Formula & Space group & Functional & Modulus of rigidity [GPa] & Young's modulus [GPa] \\
\hline
Sc$_3$Bi & Pm$\bar{3}$m & DFT-r2SCAN & 26 & 68 \\
Ti$_3$W$_2$C$_5$ & R$\bar{3}$m & DFT-r2SCAN & 227 & 551 \\